Computed values

PdNiCo2 (P4/nmm) / GAM / net magnetic moment μ 1.16 μB per atom